{"formula": "Ga2NP", "sg": "Cm", "case": "(0 1 0)-oriented surface, 5.3 Å film", "xc": "DFT-HSE06", "calculated smallest direct gap [eV]": 1.783}
{"formula": "Cu2HgIn2S5", "sg": "Cm", "case": "(010) surface, 7.9 Å film", "xc": "DFT-HSE06", "calculated smallest direct gap [eV]": 1.503}
{"formula": "Cu6SnWSe8", "sg": "F-43m", "xc": "DFT-r2SCAN", "lattice constant a [Å]": 11.29}
{"formula": "Al3Pd4Zr", "sg": "R-3m", "case": "(10-10)-oriented surface, 3.8 Å film", "xc": "DFT-HSE06", "work function [eV]": 3.80}